{"compound": "Mo(110), with half a layer of O in threefold hollows (2×1)", "system": "inhibitor layer of aniline (bound by aniline → C6H6N* + ½ H2), 1.82 nm² cell, 0.6 molecules per nm²", "method": "r2SCAN+rVV10", "mean nitrogen-molybdenum bond length to the surface [Å]": 2.17, "average total Bader charge of the largest chemisorbed fragment of a molecule [e]": -0.36, "Δμ per cell vs. the uninhibited surface (positive for positive end outward) [e Å]": 0.61}